HISS gives an O vacancy with added NH near the a-SiO$_{2}$/a-InGaZnO$_{4}$ interface (at a depth of 0.7 Å in amorphous InGaZnO$_{4}$ from interface 2) (remark: one site in one model; shallow levels aren't counted) a lowest-formation-energy charge state with the Fermi level at the valence band edge of amorphous InGaZnO$_{4}$ of 2 e and a stable charge state with the Fermi level at the conduction band minimum of a-InGaZnO$_{4}$ of 0.00 e.

TASK predicts that substitutional Zn on an Al site near the amorphous Al$_{2}$O$_{3}$/amorphous InGaZnO$_{4}$ interface (at a depth of 1.3 Å in amorphous Al$_{2}$O$_{3}$ from interface 2, 4-fold coordinated by O) (remark: one site in one model; shallow levels aren't counted) has a lowest-formation-energy charge state with the Fermi level at the valence band edge of amorphous InGaZnO$_{4}$ of 0.00 e and a stable charge state with the Fermi level at the conduction band minimum of a-InGaZnO$_{4}$ of -1 e.